Calculated properties

With r2SCAN on HSE06 geometries, we obtain for C on N's site next to C on N's site in BN in F-43m (charge -1, spin 1/2, about C2v symmetry, nucleus: B with 4 N at 1.55 to 1.57 Å, 3.05 Å from the atom with the most spin, mean of 4 alike) a nuclear quadrupole coupling constant of ¹¹B of -0.14 MHz and a net unpaired spin inside the atomic Voronoi polyhedron of 0.003 electrons.